DFT results

Formula & Symmetry & Method & Result \\
\hline
Fr$_4$K$_2$I$_3$Cl$_3$ & P$\bar{3}$m1, No. 164 & r2SCAN meta-GGA & second-order elastic constant C$_{33}$ 17.32 GPa; second-order elastic constant C$_{44}$ 9.90 GPa; mixing energy relative to Fr$_2$KI$_3$ and Fr$_2$KCl$_3$ in the P$\bar{3}$m1 structure 13.49 meV/atom; Poisson's ratio (Hill) 0.309; longitudinal wave speed c$_L$ in a polycrystal 2.133 km/s; v$_t$ (polycrystal) 1.122 km/s \\
WRh$_2$Al & P4/mmm, No. 123 & GGA-PBEsol & second-order elastic constant C$_{33}$ 387.6 GPa; second-order elastic constant C$_{44}$ 179.2 GPa; Poisson's ratio (Hill) 0.257; longitudinal wave speed c$_L$ in a polycrystal 6.094 km/s; v$_t$ (polycrystal) 3.484 km/s; θ$_D$ from the mean sound velocity 481.0 K \\
V$_3$Rh$_2$ & I4/mmm, No. 139 & GGA-PBEsol & second-order elastic constant C$_{33}$ 310.1 GPa; second-order elastic constant C$_{44}$ 78.91 GPa; Poisson's ratio (Hill) 0.351; longitudinal wave speed c$_L$ in a polycrystal 5.958 km/s; v$_t$ (polycrystal) 2.854 km/s; θ$_D$ from the mean sound velocity 404.1 K \\
Pd7SnGe2 & I4/mmm & GGA-PBEsol & second-order elastic constant C$_{33}$ 238.9 GPa; second-order elastic constant C$_{44}$ 56.68 GPa; Poisson's ratio (Hill) 0.353; longitudinal wave speed c$_L$ in a polycrystal 4.819 km/s; v$_t$ (polycrystal) 2.294 km/s; θ$_D$ from the mean sound velocity 305.6 K \\
Hf$_4$ZrC$_2$N$_3$ & I4mm, No. 107 & GGA-PBEsol & second-order elastic constant C$_{33}$ 591.8 GPa; second-order elastic constant C$_{44}$ 162.1 GPa; Poisson's ratio (Hill) 0.208; longitudinal wave speed c$_L$ in a polycrystal 6.540 km/s; v$_t$ (polycrystal) 3.973 km/s; θ$_D$ from the mean sound velocity 573.3 K \\
Ni$_3$Au$_2$CuSn$_6$ & P$\bar{3}$1m, No. 162 & GGA-PBEsol & second-order elastic constant C$_{33}$ 176.6 GPa; second-order elastic constant C$_{44}$ 62.74 GPa; Poisson's ratio (Hill) 0.331; longitudinal wave speed c$_L$ in a polycrystal 4.126 km/s; v$_t$ (polycrystal) 2.074 km/s; θ$_D$ from the mean sound velocity 260.9 K \\
WVO$_4$ & I4$_1$md, No. 109 & GGA-PBEsol & second-order elastic constant C$_{33}$ 374.1 GPa; second-order elastic constant C$_{44}$ 126.9 GPa; Poisson's ratio (Hill) 0.311 \\
MoIr2Rh4Ga & P4/mmm & r2SCAN meta-GGA & second-order elastic constant C$_{33}$ 457.8 GPa; second-order elastic constant C$_{44}$ 200.1 GPa; mixing energy relative to MoRh$_6$Ga and MoIr$_6$Ga in the P4/mmm structure 2.528 meV/atom; Poisson's ratio (Hill) 0.284; longitudinal wave speed c$_L$ in a polycrystal 5.801 km/s; v$_t$ (polycrystal) 3.188 km/s \\
MoRh$_4$ & I4/mmm, No. 139 & GGA-PBEsol & second-order elastic constant C$_{33}$ 459.1 GPa; second-order elastic constant C$_{44}$ 192.7 GPa; Poisson's ratio (Hill) 0.273; longitudinal wave speed c$_L$ in a polycrystal 6.377 km/s; v$_t$ (polycrystal) 3.565 km/s; θ$_D$ from the mean sound velocity 492.1 K \\
ZrTiAs & I4/mmm, No. 139 & r2SCAN meta-GGA & second-order elastic constant C$_{33}$ 271.8 GPa; second-order elastic constant C$_{44}$ 68.98 GPa; Poisson's ratio (Hill) 0.275; longitudinal wave speed c$_L$ in a polycrystal 6.072 km/s; v$_t$ (polycrystal) 3.385 km/s; θ$_D$ from the mean sound velocity 430.6 K \\
Zn2GeSiAs4 & I-4 & GGA-PBEsol & second-order elastic constant C$_{33}$ 107.7 GPa; second-order elastic constant C$_{44}$ 54.70 GPa; Poisson's ratio (Hill) 0.255; longitudinal wave speed c$_L$ in a polycrystal 5.031 km/s; v$_t$ (polycrystal) 2.886 km/s; θ$_D$ from the mean sound velocity 341.1 K \\
YNiAl$_5$ & P4/mmm, No. 123 & GGA-PBEsol & second-order elastic constant C$_{33}$ 213.1 GPa; second-order elastic constant C$_{44}$ 56.67 GPa; Poisson's ratio (Hill) 0.209 \\
NaLi$_2$MoO$_3$F$_3$ & R3, No. 146 & vdW-DF3-opt1 & second-order elastic constant C$_{33}$ 109.1 GPa; second-order elastic constant C$_{44}$ 30.67 GPa; mixing energy relative to Na$_3$MoO$_3$F$_3$ and Li$_3$MoO$_3$F$_3$ in the R3 structure -0.617 meV/atom; Poisson's ratio (Hill) 0.261; longitudinal wave speed c$_L$ in a polycrystal 5.331 km/s; v$_t$ (polycrystal) 3.031 km/s \\
Ca$_4$Pt$_2$Pd & R$\bar{3}$m, No. 166 & HSE06 hybrid DFT & second-order elastic constant C$_{33}$ 78.63 GPa; second-order elastic constant C$_{44}$ 29.61 GPa; Poisson's ratio (Hill) 0.297; longitudinal wave speed c$_L$ in a polycrystal 3.645 km/s; v$_t$ (polycrystal) 1.958 km/s; θ$_D$ from the mean sound velocity 224.3 K \\
Ti$_3$Cu$_2$AgS$_8$ & R$\bar{3}$m, No. 166 & r2SCAN meta-GGA & second-order elastic constant C$_{33}$ 141.1 GPa; second-order elastic constant C$_{44}$ 14.09 GPa; highest phonon frequency at q = 0 for the cell used in the calculation 379.2 cm^-1; mixing energy relative to Ti$_3$Cu$_3$S$_8$ and Ti$_3$Ag$_3$S$_8$ in the R$\bar{3}$m structure 4.248 meV/atom; Poisson's ratio (Hill) 0.368; longitudinal wave speed c$_L$ in a polycrystal 5.482 km/s \\
Zr$_4$MoGa$_3$ & I4/mcm, No. 140 & r2SCAN meta-GGA & second-order elastic constant C$_{33}$ 210.7 GPa; second-order elastic constant C$_{44}$ 30.77 GPa; Poisson's ratio (Hill) 0.327; longitudinal wave speed c$_L$ in a polycrystal 5.179 km/s; v$_t$ (polycrystal) 2.623 km/s; θ$_D$ from the mean sound velocity 329.6 K \\
WMn$_2$ & P6$_3$/mmc, No. 194 & GGA-PBEsol & second-order elastic constant C$_{33}$ 526.4 GPa; second-order elastic constant C$_{44}$ 126.8 GPa; Poisson's ratio (Hill) 0.319 \\
Y$_3$PdZn$_3$Ge$_2$ & P$\bar{6}$2m, No. 189 & GGA-PBEsol & second-order elastic constant C$_{33}$ 149.5 GPa; second-order elastic constant C$_{44}$ 77.32 GPa; Poisson's ratio (Hill) 0.270; longitudinal wave speed c$_L$ in a polycrystal 4.809 km/s; v$_t$ (polycrystal) 2.699 km/s; θ$_D$ from the mean sound velocity 335.3 K \\
Sr$_2$PdCuAs$_2$ & P$\bar{6}$m2, No. 187 & GGA-PBEsol & second-order elastic constant C$_{33}$ 90.40 GPa; second-order elastic constant C$_{44}$ 33.16 GPa; Poisson's ratio (Hill) 0.269; longitudinal wave speed c$_L$ in a polycrystal 4.403 km/s; v$_t$ (polycrystal) 2.475 km/s; θ$_D$ from the mean sound velocity 290.7 K \\
Fe$_3$AlSi$_2$ & P4/mmm, No. 123 & GGA-PBEsol & second-order elastic constant C$_{33}$ 406.1 GPa; second-order elastic constant C$_{44}$ 152.4 GPa; Poisson's ratio (Hill) 0.248; longitudinal wave speed c$_L$ in a polycrystal 8.104 km/s; v$_t$ (polycrystal) 4.694 km/s; θ$_D$ from the mean sound velocity 707.1 K \\
Sc2NbB6 & P6/mmm & GGA-PBEsol & second-order elastic constant C$_{33}$ 438.5 GPa; second-order elastic constant C$_{44}$ 250.7 GPa; Poisson's ratio (Hill) 0.117 \\
Cu8Al & I4/mmm & GGA-PBEsol & second-order elastic constant C$_{33}$ 197.0 GPa; second-order elastic constant C$_{44}$ 92.09 GPa; Poisson's ratio (Hill) 0.343; longitudinal wave speed c$_L$ in a polycrystal 5.267 km/s; v$_t$ (polycrystal) 2.574 km/s; θ$_D$ from the mean sound velocity 380.1 K \\
SrMgO2 & P3121 & GGA-PBEsol & second-order elastic constant C$_{33}$ 141.8 GPa; second-order elastic constant C$_{44}$ 36.33 GPa; highest phonon frequency at q = 0 for the cell used in the calculation 640.2 cm^-1; Poisson's ratio (Hill) 0.315; longitudinal wave speed c$_L$ in a polycrystal 6.050 km/s; v$_t$ (polycrystal) 3.144 km/s \\
CaCuAs & I4$_1$md, No. 109 & GGA-PBEsol & second-order elastic constant C$_{33}$ 167.6 GPa; second-order elastic constant C$_{44}$ 35.67 GPa; Poisson's ratio (Hill) 0.275; longitudinal wave speed c$_L$ in a polycrystal 4.976 km/s; v$_t$ (polycrystal) 2.771 km/s; θ$_D$ from the mean sound velocity 340.6 K \\
L10 AuCu & - & r2SCAN meta-GGA & second-order elastic constant C$_{33}$ 167.7 GPa; second-order elastic constant C$_{44}$ 66.71 GPa; Poisson's ratio (Hill) 0.400; longitudinal wave speed c$_L$ in a polycrystal 3.690 km/s; v$_t$ (polycrystal) 1.504 km/s; θ$_D$ from the mean sound velocity 207.6 K \\
Ge$_7$Si$_5$C$_2$ & R3m, No. 160 & GGA-PBEsol & second-order elastic constant C$_{33}$ 217.3 GPa; second-order elastic constant C$_{44}$ 53.67 GPa; Poisson's ratio (Hill) 0.246; Vickers hardness (empirical model) 8.274 GPa \\
SnGe$_4$S$_3$Te$_2$ & R3m, No. 160 & GGA-PBEsol & second-order elastic constant C$_{33}$ 53.40 GPa; second-order elastic constant C$_{44}$ 23.07 GPa; Poisson's ratio (Hill) 0.282; longitudinal wave speed c$_L$ in a polycrystal 3.799 km/s; v$_t$ (polycrystal) 2.091 km/s; θ$_D$ from the mean sound velocity 241.5 K \\
Ba$_2$SrAu$_6$ & P6/mmm, No. 191 & GGA-PBEsol & second-order elastic constant C$_{33}$ 51.10 GPa; second-order elastic constant C$_{44}$ 22.12 GPa; Poisson's ratio (Hill) 0.350; longitudinal wave speed c$_L$ in a polycrystal 2.723 km/s; v$_t$ (polycrystal) 1.307 km/s; θ$_D$ from the mean sound velocity 147.0 K \\
Nb2Ru3Al & P4/mmm & GGA-PBEsol & second-order elastic constant C$_{33}$ 359.0 GPa; second-order elastic constant C$_{44}$ 91.17 GPa; Poisson's ratio (Hill) 0.345; longitudinal wave speed c$_L$ in a polycrystal 6.063 km/s; v$_t$ (polycrystal) 2.949 km/s; θ$_D$ from the mean sound velocity 402.4 K \\
MgVGe & P4/nmm, No. 129 & GGA-PBEsol & second-order elastic constant C$_{33}$ 202.3 GPa; second-order elastic constant C$_{44}$ 55.04 GPa; Poisson's ratio (Hill) 0.273; longitudinal wave speed c$_L$ in a polycrystal 5.761 km/s; v$_t$ (polycrystal) 3.221 km/s; θ$_D$ from the mean sound velocity 420.4 K \\
AgInGeO$_4$ & I$\bar{4}$, No. 82 & GGA-PBEsol & second-order elastic constant C$_{33}$ 56.02 GPa; second-order elastic constant C$_{44}$ 15.74 GPa; Poisson's ratio (Hill) 0.409; longitudinal wave speed c$_L$ in a polycrystal 3.845 km/s; v$_t$ (polycrystal) 1.510 km/s; θ$_D$ from the mean sound velocity 201.3 K \\
Cd$_3$ZnSTe$_3$ & R3m, No. 160 & GGA-PBEsol & second-order elastic constant C$_{33}$ 80.74 GPa; second-order elastic constant C$_{44}$ 14.16 GPa; Poisson's ratio (Hill) 0.340; longitudinal wave speed c$_L$ in a polycrystal 3.487 km/s; v$_t$ (polycrystal) 1.716 km/s; θ$_D$ from the mean sound velocity 184.5 K \\